Computed values

crystal	system	method	remark	A_iso(¹⁹³Ir) [MHz]
rutile tin dioxide	iridium at the tin position, charge +2, spin 1/2, about D2h symmetry, nucleus: Ir with 6 O at 1.87 to 1.95 Å, part of the defect and with the most spin	DD-PBE0 on HSE06 geometries	transition-metal guests' couplings missed their lab check; much of the isotropic part may be the PAW potential's error; the PAW potential made test molecules' isotropic parts too large; the orbital term is left out, and may be large; the isotropic part lacks core polarization	-92.6